Calculated properties

OFR2 gives Y2RhSi2 (space group P4/mbm) an average DOS within approximately ±0.2 eV of the Fermi level of 0.505 states/eV per atom.
DFT-r2SCAN gives the (101) surface of Ta5Rh4Pd (space group P4/mmm) (11.2 Å film) an average DOS within approximately ±0.2 eV of the Fermi level of 0.785 states/eV per atom.
DFT-HSE06 gives the (010) surface of Zr3Zn4In2 (space group C2/m) (8.8 Å film) an average DOS within approximately ±0.2 eV of the Fermi level of 0.531 states/eV per atom.
DFT-PBEsol gives the (101) Co$_{4}$LaCaGe$_{4}$ surface (space group P4/mmm) (3.7 Å film) (remark: doubtful) an average DOS within approximately ±0.2 eV of the Fermi level of 0.679 states/eV per atom.
DFT-HSE06 predicts that the (100) RuTi$_{2}$B$_{2}$ surface (space group P4/mbm) (11.6 Å film) has an average DOS within approximately ±0.2 eV of the Fermi level of 0.397 states/eV per atom.
r²SCAN+SOC predicts that the (100) TiSiNbGe$_{3}$ surface (space group C2) (4.3 Å film) has an average DOS within approximately ±0.2 eV of the Fermi level of 0.338 states/eV per atom.
DFT-r2SCAN predicts that the (0001) elemental manganese surface (space group R-3m) (9.9 Å film) has an average DOS within approximately ±0.2 eV of the Fermi level of 1.212 states/eV per atom.
DFT-PBEsol predicts that a (100)-oriented film of Pt$_{3}$Nb (about 9 Å thick, with Au for the outermost Pt) has an average DOS within approximately ±0.2 eV of the Fermi level of 0.584 states/eV per atom.
DFT-HSE06 gives the (010) ordered Mg$_{1.5}$Zn$_{4.5}$Al surface (space group Immm) (9.5 Å film) (remark: doubtful) an average DOS within approximately ±0.2 eV of the Fermi level of 0.276 states/eV per atom.
DFT-PBEsol predicts that the (010) Au$_{3}$Ge$_{2}$ surface (space group P-1) (21.0 Å film) has an average DOS within approximately ±0.2 eV of the Fermi level of 0.363 states/eV per atom.
DFT-HSE06 predicts that the (11-20) Y$_{3}$Ca surface (space group P-6m2) (3.6 Å film) (remark: doubtful: the cells may differ in a second way, such as a distortion that only some of them made, so their differences needn't come from the stated change) has an average DOS within approximately ±0.2 eV of the Fermi level of 1.602 states/eV per atom.
DFT-r2SCAN gives the (101) surface of PdAgSn4 (space group P4/mmm) (15.1 Å film) an average DOS within approximately ±0.2 eV of the Fermi level of 0.455 states/eV per atom.